DFT results

Ta₇Mo (P-1, No. 2), Ta-site vanadium (next to 4 Mo and 4 Ta), substitution level 1/28 by r2SCAN meta-GGA → density of states within about 0.4 eV of the Fermi level 1.171 states/eV per atom
MgSc₃N (P1, No. 1), N-site As (As_{N}) (site 2 of 2), substitution level 1/6 by DFT-LDA → density of states within about 0.4 eV of the Fermi level 0.998 states/eV per atom
ordered Ba₀.₅Sr₀.₅Au₂ (P6/mmm, No. 191), neutral Sr vacancy defect (Vac_{Sr}), cell size N_atoms = 24 by r2SCAN meta-GGA → density of states within about 0.4 eV of the Fermi level 0.258 states/eV per atom
YZrZn₂ (Fm-3m, No. 225), Y-site La (La_{Y}), substitution level 1/8 by GGA-PBEsol → density of states within about 0.4 eV of the Fermi level 0.886 states/eV per atom
gamma-trititanium pentoxide, Ti-site W (W_{Ti}) (site 1 of 2), W doping level: 16.7% by TM → density of states within about 0.4 eV of the Fermi level 0.445 states/eV per atom
In₂GaV₃C₃Ge₃, atomically thin sheet by MS2 → density of states within about 0.4 eV of the Fermi level 0.490 states/eV per atom
TiAl3-type TaPd₃, Ta-site As (As_{Ta}), substitution level 1/9 by r²SCAN+SOC → density of states within about 0.4 eV of the Fermi level 0.384 states/eV per atom
BaSbAs (P2₁/m, No. 11), Ba-site La (La_{Ba}), substitution level 1/8 by SG4 → density of states within about 0.4 eV of the Fermi level 0.319 states/eV per atom
Sc₃RuAl₃Sn₂ (P-62m, No. 189), Sc-site Lu (Lu_{Sc}), substitution level 1/9 by GGA-PBEsol → density of states within about 0.4 eV of the Fermi level 0.357 states/eV per atom
Sc₂NiGa (P4/mmm, No. 123), neutral Ga vacancy defect (Vac_{Ga}), cell size N_atoms = 32 by DFT-LDA → density of states within about 0.4 eV of the Fermi level 0.712 states/eV per atom
SrMnSi (P4/nmm, No. 129) by PBEsol+SOC → density of states within about 0.4 eV of the Fermi level 0.733 states/eV per atom, largest spin moment on one atom 2.255 μB, largest orbital moment on one atom, in size 0.027 μB
TaAu5 (Amm2), Zr substituting for Ta, 1 in 6 by HISS → density of states within about 0.4 eV of the Fermi level 0.379 states/eV per atom
dititanium carbide (I4₁/amd, No. 141), Ti-site Cu (Cu_{Ti}), substitution level 1/16 by MVS → density of states within about 0.4 eV of the Fermi level 0.576 states/eV per atom
TaWO₄ (Cm, No. 8) by HSE06+D3(BJ) (remark: doubtful: the average over energy may be far from the value at the Fermi level itself, and can even change the other way) → density of states within about 0.4 eV of the Fermi level 0.217 states/eV per atom
CoSn2 (I4/mcm), Pd substituting for Co, 1 in 8 by DFT-LDA → density of states within about 0.4 eV of the Fermi level 0.534 states/eV per atom
In₇As₅Sb₂ (Immm, No. 71) by r2SCAN meta-GGA → density of states within about 0.4 eV of the Fermi level 0.497 states/eV per atom